First-principles data

NH3/Ru(0001) precovered with cod at a density of 1.3 nm⁻² (1.59 nm² cell, cod: 1,5-cyclooctadiene) was studied in rev-vdW-DF2, where its shortest bond from adsorbate N to surface Ru equals 2.20 Å and its N-H bond length within the adsorbate equals 1.02 Å.